DFT results

Q: What does r²SCAN + dilute-defect thermodynamics give for an added Mo atom in Mo3Si (trimolybdenum silicide) (Pm-3n) (having replaced one Si by kick-out, that Si pushed off its site) (remark: not checked against measurements)?
A: The low-temperature effective formation energy at exact stoichiometry is 8.02 eV.